Compound  Space group  System  Functional  Remark  Result
YSc2In3N6  P3m1  -  DFT-PBEsol  -  cell volume per atom 12.4 Å³/atom
Hg2GaAlO4  P-3m1  -  SevenNet-l3i5 (machine-learned potential)  -  elastic stiffness constant C44 10.36 GPa
Sr2ScMnO5F  Pmmm  -  DFT-r2SCAN  not the ground state; doubtful: it includes the strain energy of another functional's geometry  enthalpy of formation -3.14 eV/atom
spinel Co2TiO4  Fd-3m  -  DFT (LDA)  doubtful  cell volume per atom 9.3 Å³/atom
TiMo  Cmmm  -  DFT-PBEsol  -  DOS within ~0.2 eV of EF 1.145 states/eV per atom; mean Fermi velocity ⟨vF⟩ 4.626 10⁵ m/s
ZnSiN2  P3m1  +0.8% uniaxial strain along [1-100]  HSE06@PBE  -  calculated band gap 2.18 eV
monoclinic silver(II) oxide  -  -0.8% biaxial strain parallel to (001)  HSE06@PBE  doubtful: the step to a band edge, which was taken from another method's bands, may not hold here  calculated lowest direct band-gap energy E_dir 0.601 eV
B20 ruthenium monosilicide  -  uniaxial strain ε = +1.5% along [111]  DFT-PBE  without LO-TO splitting  highest optical phonon frequency at Γ 434 cm-1